Q: What does PET-OMat-S+D3(BJ) (machine-learned potential) give for the Hg_Ga defect (next to 1 Ga and 3 Se) in trigonal In₂Ga₂SSe₃ in P3m1 (1 out of 8)?
A: The substitution energy is 1.2 eV.

Q: What does PBE give for the (010) surface plane of orthorhombic NbWMo in Fmm2 (11.3 Å thick)?
A: The average DOS within approximately ±0.2 eV of the Fermi level is 0.703 states/eV per atom.

Task: estimate the PBE+D3 result for triclinic Ga₄B₂Sb₅P in P1 (remark: doubtful: it includes the strain energy of another functional's geometry).
Answer: energy of mixing ΔE_mix (reference states: Ga₂BP₃ and Ga₂BSb₃, both in space group Cc) 40.94 meV per atom

Q: What does PBEsol give for the Cl_Se defect (site 3 of 3) in a sheet of Ta₂PdSe₆ (Cl doping level: 5.56%)?
A: The average DOS within approximately ±0.4 eV of the Fermi level is 0.203 states/eV per atom.

Task: estimate the PET-MAD-S 1.6 (machine-learned potential) result for the Si_As defect in wurtzite AlAs in P6₃mc (1 out of 24).
Answer: substitution energy 2.2 eV

Q: What does PBEsol give for the (11-20) surface plane of trigonal ordered In₀.₅Al₀.₅N in P3m1 (9.9 Å thick)?
A: The surface energy is 1.5 J m-2.

Q: What does PBEsol give for the (100) surface plane of tetragonal HfNi₂Si₂ in I4/mmm (7.4 Å thick)?
A: The work function φ is 4.7 eV.

Task: estimate the HSE06@PBE result for γ-InSe.
Answer: calculated band gap Eg 0.8 eV
When InSe (R3m) is measured, the band gap is 1.25 eV (γ, single crystal, 298 K, PL peak energy, exfoliated multilayer flake about 20 nm thick, photoluminescence).